Calculated properties

1. B2 ruthenium aluminide(110) slab, d_slab = 8.4 Å: DFT-LDA work function 5.0 eV